Calculated properties

Within PBEsol ΔSCF on r²SCAN+rVV10 geometries, a surface Zn atom (bonded to 3 O, and to S of the adsorbate; 1.2 Å below the adsorbate-free surface's top heavy atom) beside the adsorbed product of the step OH* + H2S → SH* + H2O on hydroxylated wurtzite ZnO(0001), with 5.6 bridging OH per nm² (coverage 0.92 per nm²) (remark: its lab check passed, but had no case like this; the slab has an unscreened polarization field; the slab's own field lowers the top's lines by roughly 0.2 eV against the substrate's; its calibration, in a metal, may not carry over; the product may have lower forms) is found to have a core-level Zn 2p3/2 binding energy (from the vacuum level of the adsorbate-free surface, calibrated to one measured line) of 1023.95 eV.